| Compound | Symmetry | Method | Remark | Computed band gap [eV] |
|---|---|---|---|---|
| Pr2NCl | P6_3/mmc, #194 | vdW-DF3-opt2 | 4f levels left out | 0.00 |
| Cd4Ta2O9 | P-3c1, #165 | HSE06 | - | 3.88 |
| AlSe | R3m, #160 | G0W0 with spin-orbit coupling | - | 2.41 |
| Cs2NaVO4 | P2_1/m, #11 | HSE06 | - | 5.59 |
| MgZn2S3 | Cmc2_1, #36 | TASK | - | 4.59 |
| Rh2TeO6 | P42/mnm | HSE06 | - | 1.48 |
| FeAl2Se4 | P-3m1, #164 | HSE06 | - | 1.99 |
| Pb3TiO5 | Pmm2 | an optimally tuned hybrid with spin-orbit coupling | - | 2.74 |
| BaLuAgSe3 | Cmcm | HSE06 | - | 2.05 |
| CaSc2Te4 | P2/m | HSE06 with spin-orbit coupling | - | 0.54 |
| CaLaZn10 | P6/mmm, #191 | r2SCAN | - | 0.00 |
| Ta3O6N | Cm, #8 | HSE06 | - | 3.37 |